Simulation summary

Crystal & System & Method & Remark & ⁷¹Ga quadrupolar coupling constant C_Q [MHz] & ηQ \\
\hline
InGaZnO4 quenched into the amorphous state at 270 K ps⁻¹ & Ga atom (bonded to 4 O at 1.78 to 1.89 Å), defect-free quenched configuration #7 & DFT-r2SCAN & such values missed their lab check; a learned potential made the glass & -19.6 & 0.41 \\